(101)-oriented α-cristobalite SiO2 with a single-silanol surface concentration of 4.9 × 10¹⁴ cm⁻², Sb atom (in C4H10O2Sb; bonded to 2 O, and to O of the surface) of the adsorbed product of the step O-H* + Sb(OEt)3 → O-Sb(OEt)2* + EtOH, θ = 0.61 nm⁻² by r2SCAN on r2SCAN+rVV10 geometries (remark: the product may have lower forms; less sure, as electrons probably drifted into a level that the hole pulls down) -> QTAIM charge of Sb in the presence of the core hole, including the hole's charge 2.35 e, screening electrons gained by the adsorbate with the core hole (Bader count, which overstates charge transfer) 0.23
substitutional Sb on the Ni site in amorphous Ni50Ta50, averaged over the different sites by r²SCAN (remark: a learned potential made the glass) -> Bader charge of Sb -0.58 e, QTAIM atomic volume of Sb 19.6 Å³, on-site magnetic moment of Sb 0 μB, dNN of Sb 2.41 Å
substitutional Sb on the Ti site in amorphous Ti47N33O20, averaged over the different sites by r²SCAN (remark: a learned potential made the glass) -> Bader charge of Sb 0.39 e, QTAIM atomic volume of Sb 19.6 Å³, on-site magnetic moment of Sb 0 μB, dNN of Sb 2.15 Å
WC (space group P-6m2, no. 187), Sb diffusing by the vacancy mechanism, substituting for C, as a complex with a vacant C site by r²SCAN -> Bader charge on Sb at the saddle point -0.29 e, magnetic moment of Sb at the transition state 0 μB, saddle-point relaxation volume 20.5 Å³, d_min(Sb-C) at the TS 2.23 Å, d_min(Sb-W) at the TS 2.34 Å